clean (0001) face of Al2O3 in the alpha phase, I atom (bonded to Al of the surface) of reacted SiI4 (split into I3Si (on Al and O) and I (on Al)), θ = 0.73 nm⁻²
functional: r2SCAN on r2SCAN+rVV10 geometries
remark: other products may be lower
atoms-in-molecules (AIM) charge on I in the ground state: -0.76 e
I Bader charge (core-hole state, incl. hole charge): 0.06 e
Bader electrons gained by the adsorbate upon core-hole creation (overestimates the charge transfer): 0.16

pristine RuAl(110), I atom (bonded to Si, and to 2 Ru and Al of the surface; one of 2 alike) of intact adsorbed SiI4, θ = 1.00 nm⁻²
functional: r2SCAN on r2SCAN+rVV10 geometries
remark: at best metastable, as a reacted form is lower
atoms-in-molecules (AIM) charge on I in the ground state: -0.32 e
I Bader charge (core-hole state, incl. hole charge): -0.04 e
Bader electrons gained by the adsorbate upon core-hole creation (overestimates the charge transfer): 0.75

bare Ge(100), with buckled dimers (p(2×2)), I atom (bonded to Ge of the surface) of reacted SiH2I2 (split into H2ISi (on Ge) and I (on Ge)), coverage 0.78 per nm²
functional: r2SCAN on r2SCAN+rVV10 geometries
remark: other products may be lower
atoms-in-molecules (AIM) charge on I in the ground state: -0.38 e
I Bader charge (core-hole state, incl. hole charge): 0.16 e
Bader electrons gained by the adsorbate upon core-hole creation (overestimates the charge transfer): 0.39

O-covered Mo(110) (0.50 ML, threefold sites, 2×1), I atom (bonded to Hf, and to 3 Mo of the surface) of intact adsorbed HfI4, θ = 0.89 nm⁻²
functional: r2SCAN on r2SCAN+rVV10 geometries
atoms-in-molecules (AIM) charge on I in the ground state: -0.39 e
I Bader charge (core-hole state, incl. hole charge): 0.02 e
Bader electrons gained by the adsorbate upon core-hole creation (overestimates the charge transfer): 0.69